Calculated properties

## an extra Cu atom in hydrogenated amorphous carbon (a-C:H) with 36% H, charge +1, mean over cells
PBEsol on r2SCAN geometries results
remark: not checked against measurements; the glass is a bond-switching model
activation barrier for moving 10 Å from the ground-state site: 2.16 eV

## an extra Al atom in amorphous HfSiO4, charge +1, mean over cells
PBEsol on r2SCAN geometries results
remark: not checked against measurements; a learned potential made the glass
activation barrier for moving 10 Å from the ground-state site: 2.44 eV

## extra Na atom in fluorosilicate glass (SiOF) with 7% F, charge state +1, averaged over cells
DD-PBE0 on r2SCAN geometries results
remark: not checked against measurements; the glass is a bond-switching model
activation barrier for moving 10 Å from the ground-state site: 0.48 eV

## extra Mo atom in OSG (SiCOH) with a CH3:Si ratio of 1:3, charge state +1, averaged over cells
r²SCAN results
remark: not checked against measurements; the glass is a bond-switching model
activation barrier for moving 10 Å from the ground-state site: 0.73 eV

## Cu atom inserted into amorphous Y₂O₃, charge state 0, averaged over cells
r2SCAN+rVV10 on r2SCAN geometries results
remark: not checked against measurements; a learned potential made the glass; charge or spin leaves the guest in some cells
activation barrier for moving 10 Å from the ground-state site: 2.68 eV

## one Ga interstitial in organosilicate glass (SiCOH) with one CH3 per Si, charge state +1, averaged over cells
PBEsol on r2SCAN geometries results
remark: not checked against measurements; the glass is a bond-switching model
activation barrier for moving 10 Å from the ground-state site: 0.78 eV

## an extra Al atom in amorphous SiOₓ with x = 1.75, charge 0, mean over cells
r²SCAN results
remark: not checked against measurements; the glass is a bond-switching model
activation barrier for moving 10 Å from the ground-state site: 2.30 eV

## interstitial Sr impurity in hydrogenated silicon nitride dielectric (amorphous SiN:H, [H] = 20 at.%), charge state 0, averaged over cells
r2SCAN+rVV10 on r2SCAN geometries results
remark: not checked against measurements; the glass is a bond-switching model; a lower path may be missing; the guest binds to a flaw of the glass in some cells
activation barrier for moving 10 Å from the ground-state site: 3.68 eV

## Zn atom inserted into amorphous Ta₂O₅, charge state +2, averaged over cells
DD-PBE0 on r2SCAN geometries results
remark: not checked against measurements; a learned potential made the glass
activation barrier for moving 10 Å from the ground-state site: 1.40 eV

## La dissolved interstitially in low-k organosilicate glass (SiCOH) with two CH3 groups for every three Si, charge state +1, averaged over cells
HSE06 on r2SCAN geometries results
remark: not checked against measurements; the glass is a bond-switching model; charge or spin leaves the guest in some cells; a saddle is unconfirmed; a lower path may be missing
activation barrier for moving 10 Å from the ground-state site: 3.71 eV

## one Al interstitial in carbon-doped oxide (SiCOH) with one in four bridges being CH₂, charge state 0, averaged over cells
HSE06 on r2SCAN geometries results
remark: not checked against measurements; the glass is a bond-switching model
activation barrier for moving 10 Å from the ground-state site: 2.31 eV

## additional sodium atom in an amorphous Si-rich SiN:H matrix with 13 atomic percent hydrogen, charge state +1, averaged over cells
r²SCAN results
remark: not checked against measurements; the glass is a bond-switching model; a lower path may be missing
activation barrier for moving 10 Å from the ground-state site: 2.30 eV

## Cu atom inserted into amorphous Al₂SiO₅, charge state +1, averaged over cells
PBEsol on r2SCAN geometries results
remark: not checked against measurements; a learned potential made the glass
activation barrier for moving 10 Å from the ground-state site: 1.32 eV

## an extra Ni atom in organosilicate glass (SiCOH) with two methyl groups to three Si, charge +1, mean over cells
r²SCAN results
remark: not checked against measurements; the glass is a bond-switching model
activation barrier for moving 10 Å from the ground-state site: 1.03 eV

## isolated Zn atom dissolved in borosilicate glass (B/Si = 4/15), charge state 0, averaged over cells
HSE06 on r2SCAN geometries results
remark: not checked against measurements; the glass is a bond-switching model
activation barrier for moving 10 Å from the ground-state site: 1.21 eV

## Cu atom inserted into amorphous HfO₂, charge state 0, averaged over cells
DD-PBE0 on r2SCAN geometries results
remark: not checked against measurements; a learned potential made the glass; charge or spin leaves the guest in some cells; a lower path may be missing; a saddle is unconfirmed; an electronic state is unsure
activation barrier for moving 10 Å from the ground-state site: 1.98 eV

## Cu atom inserted into amorphous SnO₂, charge state +2, averaged over cells
r2SCAN+rVV10 on r2SCAN geometries results
remark: not checked against measurements; a learned potential made the glass
activation barrier for moving 10 Å from the ground-state site: 2.61 eV

## Li atom inserted into amorphous Zn₂SiO₄, charge state +1, averaged over cells
HSE06 on r2SCAN geometries results
remark: not checked against measurements; a learned potential made the glass; a lower path may be missing
activation barrier for moving 10 Å from the ground-state site: 1.15 eV

## interstitial Ga impurity in hydrogenated silicon nitride dielectric (amorphous SiN:H, [H] = 20 at.%), charge state +1, averaged over cells
DD-PBE0 on r2SCAN geometries results
remark: not checked against measurements; the glass is a bond-switching model; a lower path may be missing; the guest binds to a flaw of the glass in some cells
activation barrier for moving 10 Å from the ground-state site: 2.24 eV

## an extra Mo atom in organosilicate glass (SiCOH) with two methyl groups to three Si, charge +1, mean over cells
HSE06 on r2SCAN geometries results
remark: not checked against measurements; the glass is a bond-switching model; an electronic state is unsure; a lower path may be missing; a saddle is unconfirmed
activation barrier for moving 10 Å from the ground-state site: 1.90 eV

## extra Cd atom in fluorosilicate glass (SiOF) with 7% F, charge state 0, averaged over cells
r²SCAN results
remark: not checked against measurements; the glass is a bond-switching model
activation barrier for moving 10 Å from the ground-state site: 1.40 eV

## an extra Li atom in hydrogenated amorphous silicon carbonitride (SiCN:H) with 39% H, charge 0, mean over cells
DD-PBE0 on r2SCAN geometries results
remark: not checked against measurements; the glass is a bond-switching model; charge or spin leaves the guest in some cells
activation barrier for moving 10 Å from the ground-state site: 1.30 eV

## Rh-atom interstitial in amorphous SiCN:H film material with hydrogen concentration of 39 at.%, charge state 0, averaged over cells
DD-PBE0 on r2SCAN geometries results
remark: not checked against measurements; the glass is a bond-switching model
activation barrier for moving 10 Å from the ground-state site: 1.62 eV

## an extra Cu atom in organosilicate glass (SiCOH) with CH2 as a quarter of its bridges, charge +1, mean over cells
PBEsol on r2SCAN geometries results
remark: not checked against measurements; the glass is a bond-switching model
activation barrier for moving 10 Å from the ground-state site: 0.73 eV